First-principles data

Crystal  Symmetry  Case  Method  Remark  Result
gas-phase reaction RuCl4 → RuCl3 + Cl  -  -  a collision-limit estimate on ωB97M(2)//PBE0-D3(BJ) with Lindemann falloff  not checked against measurements; a ground state's spin is unsure; the products need a change of spin  log10 of an upper bound on the rate constant in s⁻¹ at 300 °C, in 100 Pa of N2 -8.1
Ti-doped rocksalt Al0.67Sc0.33N with Ti on 6.25% of cation sites and charge-compensating cation vacancies on 2.08%  -  stress-free, one quasi-random Al28Sc16Ti3N48 cell  DFT-LDA  not checked against measurements  a-axis lattice constant 4.188 angstrom
ZnGaInO4  P2/m  defect pair of a substitutional Si impurity at the Ga site and a substitutional Si impurity at the Ga site, Ga and Zn ordered in rows, charge +2, atom: O with 1 Si at 1.66 Å, 1 Ga at 2.01 Å and 1 Zn at 2.12 Å, 1.7 Å from the defect  HSE06 ΔSCF on r2SCAN geometries  such values missed their lab check  O 1s BE shift referenced to the same crystallographic site in the pristine host 1.40 eV; O 1s core-level binding energy shift relative to the average over O sites in the perfect crystal 1.67 eV
aqueous conversion of [WO2F2(H2O)2] (distorted octahedral, singlet) to [WOF2(OH)2(H2O)] (octahedral, singlet)  -  balanced by liquid water  ωB97M-V/SMD//B3LYP-D4 with no outer waters  not checked against measurements  standard-state Gibbs free energy change (25 °C) 4.7 kJ/mol
F-terminated Si(100)-(2×1) (one F per dimer atom)  -  one impact of a neutral 5 eV Cl atom, incident along the normal, on a line that passes 1.31 Å from Si 2.5 Å below the top and 0.63 Å from Si 3.9 Å below the top, slab at 0 K, depths below the host's highest atom, negative above it  r2SCAN molecular dynamics  the total energy wasn't well conserved; one trajectory, not a mean  net potential-energy increase ΔEp after 1.3 fs -0.12 eV; net potential-energy increase ΔEp after 13.2 fs -0.07 eV; net potential-energy increase ΔEp after 25.3 fs 0.10 eV; net potential-energy increase ΔEp after 37.6 fs 0.20 eV; net potential-energy increase ΔEp after 50.1 fs -0.08 eV; net potential-energy increase ΔEp after 62.2 fs -1.02 eV
CH2CH* + O* -> C2H2* + OH* on Ru (10-15)  -  -  optB88-vdW//rev-vdW-DF2  not checked against measurements  ΔE_rxn (species adsorbed separately) -0.23 eV
bare Cu(111)  -  reaction MoCl5 → MoCl4* + Cl* at a full inhibitor layer of pyridine (bound by pyridine → C5H4N* + ½ H2; 4.7 per nm²), 1.48 nm² cell  optB88-vdW//r2SCAN+rVV10  not checked against measurements; a product has no bond to the surface, and might desorb; the inhibitors move aside, over an unknown barrier  E(adsorbed products) − E(separated reactants) -1.49 eV
dissociation of adsorbed WOF2 into adsorbed WF2 and O on W(110)  -  -  optB88-vdW//rev-vdW-DF2  this method puts whole depositions too far uphill  ΔE_rxn (species adsorbed separately) -0.60 eV
gaseous SO2  -  name: sulfur dioxide  ωB97M-V without VV10//ωB97X-D3(BJ)  not checked against measurements  α_iso (static, electronic) 3.74 Å3
isolated neutral Br–Cs atom pair  -  lowest electronic state found, head-on collision, by centre-of-mass energy  scalar-relativistic PBE0  not checked against measurements  minimum internuclear distance at a collision energy of 1 eV 2.164 angstrom; minimum internuclear distance at a collision energy of 3 eV 2.071 angstrom; minimum internuclear distance at a collision energy of 10 eV 1.864 angstrom; minimum internuclear distance at a collision energy of 30 eV 1.580 angstrom; minimum internuclear distance at a collision energy of 100 eV 1.244 angstrom; minimum internuclear distance at a collision energy of 300 eV 0.949 angstrom
HCN on Al/Ni-terminated NiAl(110) in the presence of preadsorbed Al(CH3) (7.5 × 10¹⁴ cm⁻²)  -  0.94 nm² cell  r2SCAN+rVV10//rev-vdW-DF2  the same calculation in rev-vdW-DF2 missed its lab check on clean surfaces; an adsorbed state may be short-lived  chemisorption or physisorption energy (negative if bound) -0.64 eV; change in adsorbate binding energy from the clean surface (positive = weakened, negative = strengthened) 0.88 eV
gaseous IrMeF3⁻  -  triplet, anion of: trifluoro(methyl)iridium  ωB97X-D3(BJ)  -  largest fluorine–iridium–fluorine bond angle 179 deg